With harmonic transition-state theory on optB88-vdW//rev-vdW-DF2, we obtain for the reaction CH3C(CH2)C(CH3)CH3* → dmbd* + H* on Ru(10-11) (dmbd: 2,3-dimethylbutadiene) (remark: the same calculation in rev-vdW-DF2 missed its lab check on barriers) a log10(kf/s⁻¹) at 200 °C of 10.9, a log10(kf/s⁻¹) at 300 °C of 11.2, a log10(kf/s⁻¹) at 400 °C of 11.3 and a log10 of the site-normalized backward rate constant in s⁻¹ at unit coverages, 300 °C of 5.9. With harmonic transition-state theory on rev-vdW-DF2, we obtain for the reaction Ir(acac)(CO)2* + H* → Ir(CO)2* + Hacac* on Ir(111) (Hacac: acetylacetone (enol), acac: acetylacetonate) (remark: this method missed its lab check on barriers; the saddle is only one stage's, and another may be higher; DFT didn't follow the whole path; the saddle is mainly another motion than the bond's breaking) a common logarithm of the rate constant of the forward reaction in s⁻¹ per site, at 200 °C and unit coverages of -4.0, a common logarithm of the rate constant of the forward reaction in s⁻¹ per site, at 300 °C and unit coverages of -1.1, a common logarithm of the rate constant of the forward reaction in s⁻¹ per site, at 400 °C and unit coverages of 1.0 and a log10 of the site-normalized backward rate constant in s⁻¹ at unit coverages, 300 °C of 3.9.